Calculated properties

BiSbSn (space group P3m1, No. 156) by r²SCAN+rVV10 -> D(E$_{F}$) 0.53 per eV per atom
Ti2Mn (space group Cmcm) by DFT (r2SCAN) -> D(E$_{F}$) 0.77 per eV per atom
Au$_{2}$GeSr$_{2}$ (space group C2/m, No. 12) by DFT (r2SCAN) -> D(E$_{F}$) 0.43 per eV per atom
Pt6Bi2P (space group C2/m) by DFT (r2SCAN) -> D(E$_{F}$) 0.68 per eV per atom
Mo4Co3 (space group P6/mmm) by DFT (r2SCAN) -> D(E$_{F}$) 0.72 per eV per atom
CCo$_{6}$Zr$_{2}$ (space group Fm-3m, No. 225) by DFT (r2SCAN) -> D(E$_{F}$) 0.29 per eV per atom
Bi$_{2}$CaIn$_{2}$ (space group I4/mmm, No. 139) by r²SCAN+rVV10 -> D(E$_{F}$) 0.41 per eV per atom
VMn4Co10Si5 (space group R-3m) by DFT (r2SCAN) -> D(E$_{F}$) 0.26 per eV per atom
PdSc$_{2}$Se (space group Cmcm, No. 63) by DFT (r2SCAN) -> D(E$_{F}$) 0.68 per eV per atom
CCoLa (space group P2$_{1}$/c, No. 14) by DFT (r2SCAN) -> D(E$_{F}$) 0.19 per eV per atom
Nb$_{6}$RhTa$_{3}$ (space group P2$_{1}$/m, No. 11) by DFT (r2SCAN) -> D(E$_{F}$) 0.92 per eV per atom
CP$_{2}$Zr$_{6}$ (space group C2/m, No. 12) by DFT (r2SCAN) -> D(E$_{F}$) 0.65 per eV per atom